| Formula | Space group | Theory | Computed least direct gap [eV] | Computed band gap with spin-orbit coupling [eV] |
|---|---|---|---|---|
| C12H21BrO3 | P-1 | HSE06 | 5.98 | 5.91 |